We ran AM05 on a slab cut parallel to the (110) plane of RuCuZn2 (thickness ~8 Å, Pd replacing the outermost Cu atoms) and found that its work function is 4.57 eV.
We ran DFT (r2SCAN) on the (110) surface of RhPSe [P213] (8.2 Å film) and found that its mean distance to the nearest neighbour is 2.291 Å, its distance between the film's outermost nuclei is 7.797 Å and its shortest distance between two atoms is 2.204 Å.
When LiZn2GaSe4 [I-42m] is calculated with hybrid DFT (HSE06), the hole mass (harmonic mean over directions) is 0.446 m_e.
When Zn incorporated on the Cu sublattice in TiCoCu [P4/nmm, #129] (sublattice concentration 1/8) is calculated with DFT (r2SCAN) (remark: doubtful: it includes the strain energy of another functional's geometry), the substitution energy is 0.07 eV.
We ran MS-B86bl on a (110) slab of CaLa [P4/nmm, #129] (film thickness 10.5 Å) (remark: doubtful: it includes the strain energy of another functional's geometry) and found that its surface energy is 0.59 J/m2.
When a (100) slab of Y5SiSe4 [I4/m, #87] (film thickness 4.5 Å) is calculated with DFT (LDA), the computed band gap is 0.00 eV.
When La3YBiSb3 [Amm2, #38] is calculated with DFT (r2SCAN), the mean distance from Bi to its 6 nearest neighbours is 3.270 Å.
We ran MN15-L on BaPtSi3 [I4mm, #107] and found that its density of states within about 0.4 eV of the Fermi level is 0.316 states/eV per atom.
When Mg3La3Cu3As5P [P31m, #157] is calculated with PET-MAD-S 1.6 (machine-learned potential), the volume is 22.0 Å³/atom.
When MgCd2ZnSe4 [P3m1, #156] is calculated with HISS, the computed band gap is 2.32 eV.
When MgMoSe4 [P2/c, #13] is calculated with BLYP (remark: doubtful: it includes the strain energy of another functional's geometry), the formation energy is -0.49 eV/atom.
We ran DFT (LDA) on a sheet of Hf2S3Se [Pm] (1 layer) (remark: doubtful) and found that its mean electron effective mass is 0.38 m_e.
When the (001) surface of ScPdSi [Pnma] (7.5 Å film) is calculated with DFT-PBEsol, the surface energy is 1.97 J/m2.
When a neutral vacant Cu site (site 2 of 2) in Ni3Cu4 [I4/mmm, #139] (35-atom host supercell, Ni-rich regime) is calculated with OFR2 (remark: doubtful: it includes the strain energy of another functional's geometry), the formation energy is 1.47 eV.
We ran HSEsol on the (100) surface of CsK2CdF5 [Immm] (8.7 Å film) and found that its ionization energy is 7.11 eV.
We ran DFT (r2SCAN) on SnSi3C2Ge2 [Fmm2, #42] and found that its density of states within about 0.4 eV of the Fermi level is 0.237 states/eV per atom.
When Mo substituting for Ta in ScTaCr4 [F-43m] (25% Mo) is calculated with DFT (r2SCAN), the density of states within about 0.4 eV of the Fermi level is 0.564 states/eV per atom.
We ran DFT-PBEsol on the (11-20) surface of CsSmS2 [R-3m] (6.2 Å film) and found that its spin polarisation near the Fermi level is 99.98 % and its largest spin moment on one atom is 5.307 μB.
When a neutral vacant Sc site (site 1 of 2) in Sc3SiSe2 [C2/c, #15] (relative to the pure elements, supercell of 36 atoms) is calculated with hybrid DFT (HSE06) (remark: doubtful: it includes the strain energy of another functional's geometry), the formation energy is 2.79 eV.
We ran hybrid DFT (HSE06) on Pd substituting for Ni in Sr2PtNiO6 [R-3] (1 in 4) and found that its computed widest gap near the Fermi level is 0.740 eV and its computed gap between filled and empty levels is 0.740 eV.
We ran DFT (r2SCAN) on Zr4PdAu [P4/mmm, #123] and found that its density of states within about 0.4 eV of the Fermi level is 0.606 states/eV per atom.
When Rb incorporated on the Ba sublattice (12-fold site) in Ba3SrTa2O9 [P-3m1, #164] (with 16.7% rubidium) is calculated with HISS, the computed widest gap near the Fermi level is 5.040 eV, the computed gap between filled and empty levels is 0.000 eV, the net spin moment of the cell is 1 μB and the largest spin moment on one atom is 0.172 μB.
We ran hybrid DFT (HSE06) on InAl3AsSb3 [Pm, #6] and found that its volume is 29.0 Å³/atom.
We ran DFT-PBEsol on the (110) surface of TiVC [I-42d] (4.8 Å film) and found that its density of states within about 0.2 eV of the Fermi level is 1.142 states/eV per atom.
When a neutral vacant Se site in ordered CdS0.5Se0.5 [I4_1/amd, #141] (relative to the pure elements, supercell of 32 atoms) is calculated with PET-OMAD-S (machine-learned potential), the formation energy is 1.93 eV.
We ran PET-OMat-S (machine-learned potential) on Cd6Sn2S4Te3Se [Fmm2] and found that its volume is 25.2 Å³/atom.
We ran SCAN+rVV10 on the (10-10) surface of Pt3Pd2Cu [P-3m1] (9.4 Å film) (remark: doubtful: it includes the strain energy of another functional's geometry) and found that its surface energy is 2.23 J/m2.
When MgLa3Zn4 [R-3m, #166] is calculated with PET-OMat-S (machine-learned potential), the shear modulus (Hill average) is 18.71 GPa, the Young's modulus (Hill average) is 49.25 GPa, the elastic constant C11 is 76.88 GPa, the elastic constant C12 is 37.05 GPa, the elastic constant C13 is 28.10 GPa and the elastic constant C33 is 65.04 GPa.
We ran hybrid DFT (HSE06) on Cr3C [Pnma] (remark: doubtful: it includes the strain energy of another functional's geometry) and found that its formation energy is 0.72 eV/atom.
When a (001) slab of Cs5HBr4 [I4/mmm, #139] (film thickness 17.6 Å) is calculated with DFT (r2SCAN), the electron affinity is 0.71 eV.
We ran optB88-vdW on Sr2CaIr [Pnma, #62] and found that its computed band gap is 0.00 eV.
When Mo incorporated on the Sr sublattice (12-fold site) in Ruddlesden–Popper Sr3Ti2O7 [I4/mmm, #139] (with 16.7% molybdenum) is calculated with r2SCAN+rVV10, the net spin moment of the cell is 2 μB and the largest spin moment on one atom is 1.400 μB.